Compound	Space group	Case	Method	Remark	Result
OH-covered SiO2 (101) surface (α-cristobalite model) with 4.9 (Si-O)3Si-OH groups per nm²	-	etch step (*O)2SiF2 + H(g) → (*O)SiHF2 + *O• (H• breaking the Si-O back bond, from the Si side; once the site has reacted with 1 HF), lateral cell area of 1.63 nm²	rev-vdW-DF2//r²SCAN+rVV10	r2SCAN+rVV10 missed its lab check on barriers; semilocal DFT tends to lower or remove radicals' barriers	E_a from the adsorbed state 1.82 eV; transition state energy with respect to the separated reactants 1.75 eV; reverse activation energy 0.21 eV; overall barrier (largest rise from any state to a later one) 1.82 eV
cyclopentadiene molecule adsorbed on the (10-11) face of ruthenium	-	-	optB88-vdW//rev-vdW-DF2	the same calculation in rev-vdW-DF2 missed its lab check; some starts fell apart, so it may be short-lived	adsorption energy, with more negative values meaning stronger binding -2.50 eV; formation energy ΔE_f with respect to gaseous CH4 and H2 3.48 eV
bare TiN(100) surface	-	thiophene adsorbed, lateral cell area: 1.16 nm²	transition-state theory on optB88-vdW//r²SCAN+rVV10	not checked against measurements	Arrhenius activation energy of molecular desorption at 250 °C 1.02 eV; log10 of the rate coefficient for molecular desorption in s⁻¹ at 150 °C 6.0; log10 of the rate coefficient for molecular desorption in s⁻¹ at 250 °C 8.4; log10 of the rate coefficient for molecular desorption in s⁻¹ at 350 °C 9.9; log10 of the rate coefficient for molecular desorption in s⁻¹ at 450 °C 11.0
diffusion of the As interstitial or interstitialcy along the Σ7 (321)[-111] symmetric tilt grain boundary in diamond-cubic Si	-	q = 0	DFT-HSE06	not checked against measurements	[-111] migration barrier 2.37 eV; [1-45] migration barrier 2.37 eV; excess migration barrier over bulk for the easiest direction 2.19 eV; migration barrier in the easiest direction minus the bulk's, plus the segregation energy -1.27 eV
GaAs	-	O-on-As substitution (OAs), q = -1, O relaxed off-site, no electron–phonon scattering, defect density 1e20 cm⁻³, T = 300 K, relaxation time approximation	r²SCAN + T-matrix and Boltzmann transport	this method missed its lab check on dopants that give free carriers; the defect's scattering is probably a little low; rough, as a distortion around the defect is nearly unstable	frequency below which phonons contribute 50% of κ_L 2.1 THz; phonon MFP at 50% thermal conductivity accumulation 40 nm
Al2Ag3La	P6/mmm	r2SCAN-optimized geometry	HSE06 + Boltzmann transport with a constant mean free path	the same calculation in r2SCAN missed its lab check	apparent carrier concentration from the magnitude of the mean Hall coefficient at 295 K 2.93 ×10²² cm⁻³; Hall mobility at 295 K divided by the mean free path in nm 1.48 cm²/Vs
P42/nmc tetragonal ZrO2, Sc on 6.25% of cation sites, compensating O vacancies on 1.56% of O sites	-	-3% biaxial strain relative to the polar phase's (001) plane, lowest-energy orientation for this phase, one Zr30Sc2O63 SQS cell	r²SCAN+rVV10	this method missed its lab check	tr(ε^S)/3 (static, relative) 36.0; static relative permittivity perpendicular to the film (constant strain, fourfold axis normal to the film) 18.9; lowest principal clamped static permittivity ε^S 18.9; second-largest principal static permittivity at constant strain 40.3; maximum principal static dielectric constant, strain-clamped 48.7
Al(N(CH3)2)Cp adsorbed on Al/Rh-terminated RhAl(110)	-	-	rev-vdW-DF2	-	shortest Al–Rh bond length between adsorbate and surface 2.50 Å; nearest-neighbour distance from adsorbate Al to surface Al 2.72 Å; shortest N–Al bond length between adsorbate and surface 2.06 Å; Al–N bond length in the adsorbate 1.96 Å; C–N bond length in the adsorbate 1.48 Å; longest Al-C bond length in the adsorbate 2.23 Å
H loss from cyclo[C(CCH)CCHCHCH]* to the surface, giving cyclo[C(CC)CCHCHCH]* + H*, on Al/Ni-terminated NiAl(110)	-	-	harmonic transition-state theory on r²SCAN+rVV10//rev-vdW-DF2	the same calculation in rev-vdW-DF2 missed its lab check on barriers	log10(k_1/s⁻¹), forward step, T = 200 °C 3.2; log10(k_1/s⁻¹), forward step, T = 300 °C 5.0; log10(k_1/s⁻¹), forward step, T = 400 °C 6.2; log₁₀(k_−1/s⁻¹), reverse step, per site with θ = 1 for each reacting adsorbate, T = 300 °C 5.5
amorphous In-Ga-Zn oxide (In:Ga:Zn = 2:1:1)	-	O atom (bonded to 2 In and 1 Ga; 2.66 Å from the defect) at interstitial H (charge +1; as a hydroxyl; nearest metals In at 2.6 Å, In at 2.7 Å, In at 2.7 Å, Zn at 2.8 Å and Ga at 3.2 Å)	HSE06 on r²SCAN geometries	such values missed their lab check; a learned potential made the glass	¹⁷O quadrupolar coupling constant C_Q 3.93 MHz
gaseous ReI	-	name: rhenium monoiodide	ωB97X-D3(BJ)	a ground state's spin is unsure	Re Hirshfeld charge 0.25 e; I Hirshfeld charge -0.25 e; Hirshfeld spin on Re 5.65; Hirshfeld spin on I 0.35
gaseous PH2Et	-	name: ethylphosphine	ωB97M-V without VV10//ωB97X-D3(BJ)	-	dipole moment μ 1.22 D
an isolated pair of neutral Ru and Sn atoms	-	lowest electronic state found, spin-unrestricted	scalar-relativistic r²SCAN	-	2M_S at R = 0.9 Å 0.00; 2M_S at R = 1 Å 2; 2M_S at R = 1.1 Å 2; 2M_S at R = 1.2 Å 2; 2M_S at R = 1.3 Å 0.00; 2M_S at R = 1.4 Å 0.00
gas-phase ligand exchange Ru(EtCp)(dmpd) + Al(CH3)3 → Ru(dmpd)(CH3) + Al(EtCp)(CH3)2	-	dmpd: 2,4-dimethylpentadienyl	r²SCAN-D4//ωB97X-D3(BJ)	not checked against measurements	enthalpy of reaction at 298 K 224.7 kJ mol⁻¹
decomposition of adsorbed Ni(CO)2 to adsorbed Ni(CO) and adsorbed CO on the Ni(111) surface	-	-	rev-vdW-DF2	this method puts whole depositions too far uphill	energy of reaction with all species adsorbed separately 0.11 eV
dissociation of an isolated H3PO3 molecule into HOPHO2 and H⁻ upon capture of a free electron	-	parent molecule: phosphonic acid	ωB97M-V//ωB97X-D3(BJ)	not checked against measurements	thermochemical onset at 0 K 4.14 eV